DFT results

monoclinic CsCaPO4 (cesium calcium orthophosphate) [No. 11]
functional: HSE06
computed band gap Eg: 6.7 eV

tetragonal Bi2YLa3 [No. 115]
functional: r2SCAN+rVV10
average QTAIM charge of La: 1.00 e
average QTAIM charge of Y: 0.62 e
average QTAIM charge of Bi: -1.82 e